DFT results

* (001)-oriented LuAcSi surface (No. 139): r2SCAN+rVV10 WF 2.7 eV
* (001)-oriented Zr3Rh4Cd2 surface (No. 139): r2SCAN+rVV10 WF 3.3 eV
* (101)-oriented WSi surface (No. 129): DFT (PBE) WF 4.8 eV
* (110)-oriented Sr2PtAu surface (No. 225): DFT (r2SCAN) WF 2.4 eV
* (100)-oriented Th2CN surface (No. 141): DFT (PBE) WF 2.1 eV
* (112)-oriented ZrGa2 surface (No. 139): DFT (r2SCAN) WF 4.4 eV
* (111)-oriented W5B2 surface (No. 65): DFT (r2SCAN) WF 5.0 eV
* (111)-oriented LaPt surface (No. 221): r2SCAN+rVV10 WF 2.6 eV
* CsNi4S4 (R-3m), (0001) surface, no spin: DFT (PBE) WF 1.1 eV
* (110)-oriented antiperovskite La3InO surface (No. 221): r2SCAN+rVV10 WF 2.8 eV
* (0001)-oriented NaTi3P4 surface (No. 166): DFT (r2SCAN) WF 1.8 eV
* (210)-oriented ullmannite NiSbS surface, spin polarization neglected: r2SCAN+rVV10 WF 4.7 eV
* (01-12)-oriented CsAc2Te3 surface (No. 164): DFT (r2SCAN) WF 2.5 eV
* (101)-oriented marcasite-type NiSb2 surface, spin polarization neglected: r2SCAN+rVV10 WF 4.8 eV
* (100)-oriented Mg2CuSb2 surface (No. 122): DFT (r2SCAN) WF 4.5 eV
* (111)-oriented rocksalt ZrO surface: DFT (PBE) WF 4.0 eV
* (111)-oriented B33 ZrNi surface, spin polarization neglected: DFT (r2SCAN) WF 3.9 eV
* (321)-oriented W surface: DFT (PBE) WF 4.4 eV; vs measured: work function = 4.54 eV (bcc, single crystal, (321) face)
* Li2Ca3Rh7 (R-3m), (01-12) surface: DFT (r2SCAN) WF 3.5 eV
* (001)-oriented BaCo2Ge2 surface (No. 139), spin polarization neglected: DFT (PBE) WF 1.5 eV
* (001)-oriented Nb2Sn5 surface (No. 22): r2SCAN+rVV10 WF 4.4 eV
* (010)-oriented CsIr surface (No. 63): DFT (PBE) WF 1.6 eV
* (010)-oriented LiPdZn surface (No. 65), alternative slab cut: DFT (r2SCAN) WF 4.4 eV
* gray tin (Sn), (211) surface: DFT (PBE) WF 4.0 eV; vs measured: Sn (I41/amd): work function = 4.38 eV (clean surface in vacuum)
* (110)-oriented PrAlSi surface (No. 109): DFT (r2SCAN) WF 3.7 eV
* CsRbPtGe (P21/m), (100) surface: r2SCAN+rVV10 WF 1.5 eV
* (110)-oriented CsBaPt4 surface (No. 216): r2SCAN+rVV10 WF 2.7 eV
* (001)-oriented BaMg2Pb2 surface (No. 139): DFT (r2SCAN) WF 2.7 eV
* (110)-oriented CsCl-type MgRh surface: DFT (PBE) WF 4.3 eV
* (101)-oriented HfHg surface (No. 123): r2SCAN+rVV10 WF 4.4 eV
* (100)-oriented Ra2Pt2SiP surface (No. 4): DFT (r2SCAN) WF 2.6 eV
* (211)-oriented Pt2ZrIn surface (No. 225): DFT (r2SCAN) WF 4.1 eV